Computed values

* NaRaIrH6 (F-43m): PBEsol (remark: doubtful) hole mass (harmonic mean over directions) 4.755 m_e
* (11-20) Sc4GaC2Bi surface (P-6m2), film thickness 6.7 Å: PBEsol density of states within about 0.2 eV of the Fermi level 0.381 states/eV per atom